Q: What does r2SCAN + T-matrix and Boltzmann transport give for S substituting for C in 3C-SiC (F4̄3m, #216) (q = +1, S = 1/2, n_def = 1 × 10²⁰ cm⁻³, no scattering by free electrons or holes) (remark: this method missed its lab check on dopants that give free carriers; the defect's scattering is probably a little low; leaves out scattering by the defect's spin or reorientation; may not be converged in the phonon mesh; sensitive to a small gap between the defect's levels)?
A: The phonon thermal conductivity k_ph at 300 K for a Casimir length of 20 nm is 30.4 W m⁻¹ K⁻¹, the phonon thermal conductivity k_ph at 300 K for a Casimir length of 100 nm is 70.0 W m⁻¹ K⁻¹ and the phonon thermal conductivity k_ph at 300 K for a Casimir length of 1000 nm is 140 W m⁻¹ K⁻¹.

Q: What does HSE06 (partly with r2SCAN force constants) + T-matrix and Boltzmann transport give for La substituting for In in bixbyite In₂O₃ (indium site of C2 point symmetry, charge q = +2, scattering from mobile carriers omitted) (remark: the same calculation in r2SCAN missed its lab check on dopants that give free carriers; the defect's scattering is probably a little low)?
A: The lattice contribution to the thermal conductivity at 300 K with 1 × 10¹⁷ defects per cm³ is 12.7 W m⁻¹ K⁻¹, the k_L (300 K, defect conc. 1e18 cm⁻³) is 12.7 W m⁻¹ K⁻¹, the k_L (300 K, defect conc. 1e19 cm⁻³) is 11.9 W m⁻¹ K⁻¹ and the phonon thermal conductivity at 300 K and a defect density of 1 × 10²⁰ cm⁻³ is 8.47 W m⁻¹ K⁻¹.

Task: estimate the HSE06 (partly with r2SCAN force constants) + T-matrix and Boltzmann transport result for P substituting for Si in β-Si₃N₄ (charge state -3, off-site P (interstitial–vacancy-like), free-carrier scattering neglected, defect concentration 1×10²⁰ cm⁻³, directionally averaged) (remark: the same calculation in r2SCAN missed its lab check on dopants that give free carriers; the defect's scattering is probably a little low; may not be converged in the phonon mesh; this method makes the pure crystal's conductivity far too high).
Answer: lattice thermal conductivity κ_L at 300 K including only the force-constant perturbation of the defect 84.4 W m⁻¹ K⁻¹